First-principles data

Si(100)-(2×1), with one NH2 and one H on each dimer, and every NH2 on the same side of the row, reaction N-H* + AlMe3 → N-AlMe2* + CH4 (first ligand exchange), 1.18 nm² cell
functional: HSE06-D3(BJ)//r²SCAN+rVV10 with a CCSD(T) cluster correction
remark: r2SCAN+rVV10 missed its lab check on barriers
ΔE‡ relative to the adsorbed reactants: 1.30 eV
ETS relative to the separated reactants: -0.13 eV
backward activation energy from the adsorbed product complex: 1.42 eV

α-cristobalite SiO2(101) with 4.9 single silanols per nm², reaction O-SiH3* + H → O-SiH2* + H2 (hydrogen abstraction by a radical; following O-H* + SiH3(NiPr2) → O-SiH3* + HNiPr2; the grafted Si is bonded to one O of the surface), 1.63 nm² cell
functional: HSE06-D3(BJ)//r²SCAN+rVV10 with a CCSD(T) cluster correction
remark: not checked against measurements
ΔE‡ relative to the adsorbed reactants: 0.05 eV
ETS relative to the separated reactants: 0.02 eV
backward activation energy from the adsorbed product complex: 0.59 eV
overall Ea (max. rise from any state to a later state, incl. desorption): 0.08 eV